Simulation summary

According to r2SCAN+rVV10, HfZr2TiO8 [#121] (remark: doubtful: it includes the strain energy of another functional's geometry) has an energy of mixing from HfZr3O8 and HfTi3O8 in the I-42m structure of -22.36 meV/atom.